Computed values

crystal & symmetry & case & functional & remark & net spin moment of the cell [μB] & largest spin moment on one atom [μB] \\
\hline
monoclinic Mg$_3$AsSb & Pm & Sn dopant on an As site, 1 in 6 & DFT-PBEsol & doubtful & 0.332 & 0.075 \\
willemite-II Si3N4 & I-43d & neutral Si vacancy, 28-atom cell & DFT-r2SCAN & - & 4 & 0.268 \\